monoclinic ZrO2, Ca_Zr-Si_Zr complex, charge -1, spin 1/2, about C1 symmetry, nucleus: Zr with 7 O at 2.07 to 2.28 Å, 2.18 Å from the atom with the most spin by DD-PBE0 on HSE06 geometries (remark: this charge is never the stable one; the isotropic part is numerically unsure by about 3 MHz; the isotropic part lacks core polarization) -> isotropic ⁹¹Zr hyperfine coupling a 4.22 MHz
ordered Hf0.5Zr0.5O2 (Pc), F_O-La_Zr complex, polar orthorhombic phase, Hf and Zr in alternate (001) planes, charge -1, spin 1/2, on the O site with 1 Hf and 2 Zr at a mean 2.11 Å, about C1 symmetry, nucleus: Zr with 6 O at 2.11 to 2.42 Å and 1 F at 2.17 Å, with the most spin by DD-PBE0 on HSE06 geometries (remark: hardly checked against measurements for such a metal; this charge is never the stable one; much of the isotropic part may be the PAW potential's error; the isotropic part is numerically unsure by about 3 MHz; the orbital term is left out, and may be large; the isotropic part lacks core polarization) -> isotropic ⁹¹Zr hyperfine coupling a 86.3 MHz